{"compound": "homogeneous gas reaction in which RhF6 and TiCl4 swap ligands to yield RhClF5 and TiCl3F", "method": "transition-state theory with Eckart tunneling on PBE0-D3(BJ)//ωB97X-D3(BJ)", "remark": "not checked against measurements; in ωB97M-V at 300 °C it's limited by collisions, so only an upper bound; overstated, as the saddle lies below the reactants; the pair may be trapped as a complex", "log₁₀ of the rate coefficient in cm³ molecule⁻¹ s⁻¹ at 100 °C in the high-pressure limit": -9.7, "log₁₀ of the rate coefficient in cm³ molecule⁻¹ s⁻¹ at 200 °C in the high-pressure limit": -9.7, "log₁₀ of the rate coefficient in cm³ molecule⁻¹ s⁻¹ at 300 °C in the high-pressure limit": -10.0, "log₁₀ of the rate coefficient in cm³ molecule⁻¹ s⁻¹ at 400 °C in the high-pressure limit": -10.4}
{"compound": "gas-phase oxidative-addition pathway from Ru(CO)4 + HF to RuHF(CO)4", "method": "transition-state theory with Eckart tunneling on r2SCAN-D4//ωB97X-D3(BJ)", "remark": "the same calculation in ωB97M-V missed its lab check on rates; may be far slower at low pressure", "log₁₀ of the rate coefficient in cm³ molecule⁻¹ s⁻¹ at 100 °C in the high-pressure limit": -19.9, "log₁₀ of the rate coefficient in cm³ molecule⁻¹ s⁻¹ at 200 °C in the high-pressure limit": -18.5, "log₁₀ of the rate coefficient in cm³ molecule⁻¹ s⁻¹ at 300 °C in the high-pressure limit": -17.5, "log₁₀ of the rate coefficient in cm³ molecule⁻¹ s⁻¹ at 400 °C in the high-pressure limit": -16.8}